Computed values

O at the coincidence interface of Rh(111) with N-terminated WC-type TaN(0001), substituting on the most open Rh site, one solute atom per 1.00 nm², matched at 16:13 surface cells, rotated by 13.9°, TaN strained by 1.5% and 1.5% by r2SCAN (remark: not checked against measurements; an idealized interface, with no sites tried inside the TaN; the solute relaxes over 1 Å off that site) → segregation energy with respect to the interstitial solute in bulk Rh (negative if bound) 0.09 eV
N solute atom in the Σ9 (221)/[1-10] symmetric tilt GB of face-centred cubic Rh, one impurity atom per 0.87 nm² by RPBE (remark: the same calculation in r2SCAN missed its lab check) → ΔE_seg for the lowest-energy segregation site, bulk Rh interstitial reference (negative = attractive) -0.95 eV
O solute at the Rh(111)∥BLG coincidence-lattice interface, 1 solute per 0.81 nm², 13:16 surface-cell coincidence, twist 13.9°, graphene strain -1.6% and -1.6% by r2SCAN+rVV10 (remark: not checked against measurements; an idealized interface, with no sites tried inside the graphene) → ΔE_seg for the lowest-energy segregation site, bulk Rh interstitial reference (negative = attractive) -3.02 eV
B segregant at the Ti-terminated Rh(111)/TiN(111) coincidence interface, 1.00 nm² of interface per solute atom, surface cell ratio 16:13, relative rotation 13.9°, residual TiN strain -0.4% / -0.4% by RPBE (remark: not checked against measurements; an idealized interface, with no sites tried inside the TiN) → ΔE_seg for the lowest-energy segregation site, bulk Rh interstitial reference (negative = attractive) -0.29 eV